{"compound": "monoclinic CsTlInCl3", "space_group": "C2/m", "method": "r²SCAN+rVV10", "band centre from the valence band top (filled shells, In 5s) [eV]": -3.12, "electrons per atom (filled shells, In 5p)": 1.1, "electrons per atom (filled shells, Cl 3p)": 5.5, "band centre from the valence band top (filled shells, Cl 3p) [eV]": -3.14}
{"compound": "cubic YPdCu4", "space_group": "F-43m", "method": "DFT-r2SCAN", "field gradient Vzz (Y) [×10²¹ V/m²]": 0.00, "field gradient Vzz (Pd) [×10²¹ V/m²]": 0.00, "field gradient Vzz (Cu) [×10²¹ V/m²]": -3.01, "field gradient's asymmetry (Cu)": 0.00, "quadrupole coupling size (Cu) [MHz]": 16.0, "highest NQR line (Cu) [MHz]": 8.02}
{"compound": "cubic ScPdGa3", "space_group": "Pm-3m", "method": "DFT-r2SCAN", "nearest neighbours (Pd–Ga) [Å]": 2.63, "nearest neighbours (Ga–Ga) [Å]": 2.76, "nearest neighbours (Sc–Ga) [Å]": 2.85}
{"compound": "cubic Cu6SnO8", "space_group": "Fm-3m", "method": "DFT-HSE06", "sizes of the largest moments within atomic spheres (Cu) [μB]": 0.69}
{"compound": "Ru2ZrSi", "space_group": "Cmcm", "method": "DFT-r2SCAN", "nearest neighbours (Ru–Si) [Å]": 2.43, "nearest neighbours (Zr–Si) [Å]": 2.80}
{"compound": "Ba3La2PuTe6", "space_group": "C2/m", "method": "r²SCAN+rVV10", "sizes of spin moments (with spin-orbit coupling, Pu) [μB]": 5.21, "net spin moment (with spin-orbit coupling) [μB per formula unit]": 5.95}
{"compound": "triclinic C20H16N2O", "space_group": "P-1", "method": "r²SCAN+rVV10", "mean Bader charge (C) [e]": 0.15, "mean Bader charge (H) [e]": 0.05, "mean Bader charge (O) [e]": -1.19, "mean Bader charge (N) [e]": -1.32}
{"compound": "orthorhombic Nb5VMo6", "space_group": "Immm", "method": "DFT-r2SCAN", "colour CIELAB (L*)": 80, "colour CIELAB (a*)": -1, "colour CIELAB (b*)": -1, "colour CIELAB (C*)": 1}
{"compound": "orthorhombic YAu3", "space_group": "Pmmn", "method": "DFT-r2SCAN", "absorption of a small sphere in water (400 to 700 nm) [μm²/μm³]": 26, "absorption of a small sphere in water (700 to 1350 nm) [μm²/μm³]": 4.7}
{"compound": "orthorhombic Nb3B3C", "space_group": "Cmcm", "method": "DFT-r2SCAN", "mean Bader charge (Nb) [e]": 1.46, "mean Bader charge (B) [e]": -0.84, "mean Bader charge (C) [e]": -1.86}
{"compound": "monoclinic Cr2O(PO4)", "space_group": "C2/c", "method": "r²SCAN+U", "mean Bader charge (Cr) [e]": 1.72, "mean Bader charge (P) [e]": 3.90, "mean Bader charge (O) [e]": -1.47}
{"compound": "Zr3Pd12Ag", "space_group": "P4/mmm", "method": "DFT-r2SCAN", "electrons per atom (filled shells, Zr 4d)": 2.8, "band centre from the Fermi level (filled shells, Zr 4d) [eV]": -3.16, "electrons per atom (filled shells, Pd 4d)": 9.3, "band centre from the Fermi level (filled shells, Pd 4d) [eV]": -2.92, "electrons per atom (filled shells, Ag 4d)": 9.8, "band centre from the Fermi level (filled shells, Ag 4d) [eV]": -4.09}
{"compound": "monoclinic Ag2Au3", "space_group": "C2/m", "method": "DFT-r2SCAN", "unscreened plasma energy of free electrons [eV]": 8.24, "least unscreened plasma energy over polarisations [eV]": 7.80, "plasmonic quality −ε1/ε2 at 633 nm": 6.4, "sunlight absorbed by an opaque piece [%]": 17, "daylight through a 10 nm film [%]": 64, "width of hyperbolic range [eV]": 0.00}
{"compound": "monoclinic Cs3Ac2NpSe6", "space_group": "C2/m", "method": "r²SCAN+rVV10", "electrons per atom (filled shells, Np 5f)": 4.2, "band centre from the valence band top (filled shells, Np 5f) [eV]": -0.29, "electrons per atom (filled shells, Se 4p)": 4.8, "band centre from the valence band top (filled shells, Se 4p) [eV]": -2.24}
{"compound": "monoclinic CsTlOsCl6", "space_group": "C2", "method": "r²SCAN+rVV10", "hole mass (along a) [m_e]": 1.5}
{"compound": "monoclinic Pd3Au2In4", "space_group": "C2/m", "method": "DFT-r2SCAN", "electrons per atom (filled shells, Pd 4d)": 9.4, "band centre from the Fermi level (filled shells, Pd 4d) [eV]": -3.16, "electrons per atom (filled shells, Au 5d)": 9.6, "band centre from the Fermi level (filled shells, Au 5d) [eV]": -4.91, "electrons per atom (filled shells, In 5s)": 1.2, "band centre from the Fermi level (filled shells, In 5s) [eV]": -5.86}